Computed values

Calculations on an O atom (bonded to 2 In and 1 Zn at 1.93 to 2.11 Å) in amorphous phase of In-Ga-Zn-O with 2:1:2 cation stoichiometry (sample 6, generated by quenching, no defect introduced) with r2SCAN with semicore states (remark: such values missed their lab check; a learned potential made the glass) yield a nuclear quadrupole coupling constant C_Q of ¹⁷O of 6.02 MHz.
Calculations on amorphous indium hafnium oxide (In:Hf = 5:1 in atomic ratio) with interstitial hydrogen (mean over samples) with HSE06 (relaxed in HSE06) + transition-state theory with r2SCAN prefactors (remark: a learned potential made the glass; the activation energy is too high, to judge by measurements on In-Ga-Zn oxides) yield a log10 D (cm²/s) at 100 °C, q = +1 of -18.0, a log10 D (cm²/s) at 200 °C, q = +1 of -14.4, a log10 D (cm²/s) at 300 °C, q = +1 of -12.1 and a log10 D (cm²/s) at 400 °C, q = +1 of -10.4.